Computed values

Li3AsO4 (P-43n, no. 218), -3% biaxial strain in the (001) plane | DFT-r2SCAN | theoretical smallest direct gap 4.886 eV
EuCu2Al3 (P6/mmm, no. 191) | PET-OMat-S (machine-learned potential) | volume 17.6 Å³/atom
CoNi2V2O8 (Cmce, no. 64) | PBE+U | largest spin moment on one atom 2.700 μB
Ti3MoAl2 (Cmmm) | DFT-r2SCAN | longest distance from Mo to its first shell of neighbours 2.711 Å
NaBaHgBi (F-43m), +1.5% biaxial strain in the (111) plane, other dimensions held | DFT-r2SCAN | theoretical smallest direct gap 1.050 eV
ScRh2CuB (P4/mmm, no. 123) | PET-OMat-S (machine-learned potential) (remark: without LO-TO splitting) | top optical phonon 601 cm-1
TiAg8 (I4/mmm, no. 139) | HSE12 | net moment 0.22 μB/atom
Zr5In2C3 (R-3m) | DFT-HSE06 | density of states within about 0.2 eV of the Fermi level 0.202 states/eV per atom